Simulation summary

Calculations on tetragonal TiSiSe (P4/nmm) with LDA (remark: without LO-TO splitting) yield an ω_max(Γ) of 409 cm-1.